tetragonal La2Pt4In3Sn [P-4m2] by r2SCAN -> states at the Fermi level per eV per atom of its element (Sn 5p) 0.32
AuAsSe [Pca21] by r²SCAN+rVV10 -> nearest neighbours (As–Se) 2.41 Å, nearest neighbours (Au–As) 2.48 Å
orthorhombic La2CuAg2 [Amm2] by r2SCAN -> formation energy -0.22 eV/atom
BaMnWO6 [P312] by r²SCAN+U -> electron mass (in the ab plane) 2.1 m_e, electron mass (along c) 15 m_e